Calculated properties

GdAuGe (space group P63mc) | r2SCAN | crystal density 11.04 g cm⁻³ | energy relative to competing phases -104 meV/atom | crystal binding energy relative to isolated atoms 4.66 eV per atom | density of states at the Fermi level 0.13 per eV per atom
NaLiFe2O4 (space group Cm) | r²SCAN+U | magnetization M 0.00 μ_B/atom
EuSeO₃ (space group #161) | r2SCAN | crystal density 5.68 g cm⁻³ | crystal binding energy relative to isolated atoms 4.56 eV per atom
La₂SnI₂ (space group #164) | r2SCAN | volume 42.1 Å3/atom
Na₃NbTe₄ (space group #215) | PBE | crystal density 2.53 g cm⁻³ | energy relative to competing phases 81 meV/atom | crystal binding energy relative to isolated atoms 3.12 eV per atom
HfTiTe (space group #12) | r²SCAN+rVV10 | crystal density 8.79 g cm⁻³ | energy relative to competing phases 47 meV/atom | crystal binding energy relative to isolated atoms 5.25 eV per atom | density of states at the Fermi level 0.47 per eV per atom
Mo₂Mn₂FeB₂ (space group #59) | r2SCAN | largest local moment 3.65 Bohr magnetons | magnetisation μ_0M 0.00 T | magnitude of the spin polarization at the Fermi level 0.0 % | energy of the lowest non-ferromagnetic order relative to the ferromagnetic state -208.7 meV per magnetic atom
IrTeCl (space group #147) | r²SCAN+D4 | formation energy -0.42 eV per atom